Simulation summary

* Ge–N bond-breaking step in wet etching of surface-oxidized germanium nitride by aqueous H2O2 (GeF3-NHGe(OH)3 cluster, no O–O scission), associative attack at 1 molar etchant, with 3 more water molecules included explicitly: ωB97M-V/C-PCM//B3LYP-D4 (remark: this method missed its lab check) free energy of the pre-reaction complex with respect to the isolated reactants at 25 °C 27.9 kJ mol⁻¹, ΔG‡(TS1) vs. separated reactants (Ge–O formation, 25 °C) 40.2 kJ mol⁻¹, G_rel of the 1st intermediate (adduct, T = 25 °C, referenced to separated reactants) 12.8 kJ mol⁻¹, relative free energy at 25 °C of the adduct formed as the second intermediate, with the sum of the isolated reactants set to zero 9.6 kJ mol⁻¹, free energy at 25 °C of the third activated complex (2 hydrogen transfers) with the separated reactants taken as zero 18.6 kJ mol⁻¹, Gibbs free energy of the third intermediate (adduct) relative to the separated reactants at 25 °C -14.0 kJ mol⁻¹
* Si, Ni_i-Se_Si pair, charge +1, spin 1/2, about Cs symmetry, nucleus: Si with 3 Si at 2.33 to 2.35 Å and 1 Se at 2.46 Å, 4.14 Å from the atom with the most spin: DD-PBE0 on HSE06 geometries (remark: probably depends on the cell's size; the isotropic part lacks core polarization) ²⁹Si isotropic hyperfine coupling constant -15.7 MHz, axial spin-dipolar term b of the ²⁹Si A-tensor (A∥ = a_iso + 2b) -10.7 MHz
* bixbyite In2O3 (space group Ia-3), Ga on In's site, in its lowest form at each charge: HSEsol (remark: not checked against measurements) relaxation volume for q = +1, EF at the VBM -6.5 Å3, relaxation volume in charge state +1 with the Fermi level at the conduction band minimum -0.9 Å3
* Ru (space group P63/mmc), randomly placed Mg atoms on Ru sites, 3.1 per 100 lattice sites: r²SCAN on PBEsol geometries electronic density of states at the Fermi energy, N(EF) 0.78 states/(eV atom)
* the aqueous cleavage of the Si-O bond of SiH(CH3)2-OSiH3 (a cluster model of a silylated oxide or low-k film) by water (helped by H3PO4), 3 further explicit waters, etchant at 1 mol/L, associative path: ωB97M-V/SMD//B3LYP-D4 (remark: this method missed its lab check) ΔG‡ at 25 °C (maximum rise in G from the reactants or any prior minimum) 94.3 kJ mol⁻¹, log10 of the Eyring rate constant per bond (s⁻¹) at 25 °C and 1 M etchant -3.7, log k2 (Eyring, per bond, k2 in M⁻¹ s⁻¹, 25 °C, infinite dilution) -3.7
* an O vacancy near the interface of HfO2 on Ge(001), 0.2 Å into the amorphous HfO2 from interface 2, the lower (001) face of Ge against HfO2, at a site bonded to 2 Ge + 1 Hf: TASK (remark: one site in one model; shallow levels aren't counted; includes a wider rearrangement of the stack) thermodynamically stable charge state across the entire band gap of Ge 0.00 e
* Cu (space group Fm-3m), randomly distributed Nb_Cu substitutional defects, concentration of 12.0 per 100 host sites: DFT-PBEsol r.m.s. atomic displacement √⟨u²⟩ relative to the lattice sites 0.11 Å, largest principal strain against the perfect crystal at equal volume, in any cell, uncertain by up to 2 points 0.5 %
* α-cristobalite SiO2(101) with 4.9 Q³ silanols/nm², surface O atom (bonded to Si, and to Fe of the adsorbate; 0.3 Å below the adsorbate-free surface's top heavy atom) beside the adsorbed product of the step O-Fe(C5H5)* + H2O → O-Fe(OH)* + CpH (earlier: FeCp2 binds at O-H and loses Cp as CpH), coverage 0.61 × 10¹⁴ cm⁻²: PBEsol ΔSCF on r²SCAN+rVV10 geometries (remark: its lab check passed, but had no case like this; the product may have lower forms; less sure, as electrons probably drifted into a level that the hole pulls down) EB(O 1s) (adsorbate-free surface E_vac = 0, calibrated to one experimental line) 536.41 eV, O 1s chemical shift referenced to the substrate's own O 1s line -1.53 eV
* Sn monomer at a close-packed step on Rh(100): transition-state theory on r²SCAN+rVV10 with PBEsol's prefactor (remark: this method missed its lab check on barriers; the program warned about an electronic state; the slab's magnetism may be an artefact) k_edge per path for hopping along the step foot (T = 25 °C) 2500 s⁻¹, k_edge per path for hopping along the step foot (T = 100 °C) 170000 s⁻¹, k_edge per path for hopping along the step foot (T = 250 °C) 2e+07 s⁻¹, k_edge per path for hopping along the step foot (T = 400 °C) 2.8e+08 s⁻¹
* an N vacancy with added F near the interface of Si3N4 on the polar faces of GaN, 1.4 Å into the GaN from interface 1, the Ga face, (0001), of GaN against Si3N4: TASK (remark: one site in one model; the same calculation in HSE06 missed its lab check) (+2/0) charge transition level above the VBM of GaN 2.34 eV
* La2O3 glass, reaction La-O + HBr → La-Br + H-O of one molecule with one La-O bond, lowest obtained in a survey of bonds of the same type: r²SCAN+rVV10 (remark: this method missed its lab check on reaction energies; a learned potential made the glass; the search is unsure in glasses with a metal; the attacked bond doesn't fully break) energy change on reaction, starting from the free gas and the gas-free glass (negative when favoured) -2.87 eV
* monoclinic HfO2(-111) slab with a hydroxylated surface, OH densities 2.3 per nm² (terminal) and 2.3 per nm² (bridging), etch step HCl(g) → Cl (on 1 Hf) + H (on 1 O), with the surface's H-O formed, and O-H parted (HCl splitting its H-Cl bond, starting over Hf and O), 1.31 nm² slab cell: HSE06-D3(BJ)//r²SCAN+rVV10 (remark: not checked against measurements) adsorption energy before reaction (negative if bound) -0.60 eV, energy of the product relative to the separated reactants -1.70 eV
* gas-phase protolysis Pt(MeCp)(CH3)Cl2 + HCl → Pt(MeCp)Cl3 + CH4: ωB97X-D3(BJ) distance between the Pt and C atoms of the reacting bond in the first reactant 2.05 Å, Mayer bond order (MBO) of the reactive Pt–C bond in the first reactant 0.90, Hirshfeld charge q_Pt in reactant 1 0.50 e, separation between the H and Cl atoms of the second reactant's reacting bond 1.28 Å, Mayer bond order of the second reactant's reacting hydrogen–chlorine bond 0.99
* the reaction IrCl(CO)3* → IrCl(CO)2* + CO* on Si-terminated IrSi(011) (axes b < a < c) precovered with 7.6 I per nm², 1.57 nm² cell: rev-vdW-DF2 (remark: this method missed its lab check on clean surfaces' barriers; no saddle was found on the path) energy barrier of the proposed pathway from the adsorbed reactant 0.71 eV, apparent activation energy along the proposed path, relative to the reactant in the gas phase 0.12 eV
* amorphous In-Ga-Zn-O (In:Ga:Zn = 1:1:4), Ga atom (bonded to 4 O; 3.85 Å from the defect) at an O vacancy with one H 3.0 Å away (charge -1; as H on metal; the missing O was bonded to 1 In and 2 Zn; the metals nearest to the vacant site are In at 1.5 Å, Zn at 1.7 Å, Zn at 2.6 Å, Ga at 3.1 Å and Zn at 3.1 Å): DFT-r2SCAN (remark: such values missed their lab check; a learned potential made the glass; metals trap two of the electrons, and in HSE06 such forms are almost never as stable as charge +1) C_Q(⁷¹Ga) 11.8 MHz, electric-field-gradient (EFG) asymmetry η 0.60
* amorphous In-Ga mixed oxide with a molar In-to-Ga ratio of 1:5, O atom (bonded to 1 In and 2 Ga; 3.09 Å from the defect) at an O vacancy (charge +2; the missing O was bonded to 1 In and 2 Ga; nearest metals Ga at 1.7 Å, Ga at 2.3 Å, In at 2.5 Å, Ga at 3.0 Å and Ga at 3.2 Å): LAK on r²SCAN geometries (remark: such values missed their lab check; a learned potential made the glass) ¹⁷O quadrupolar coupling constant C_Q 4.59 MHz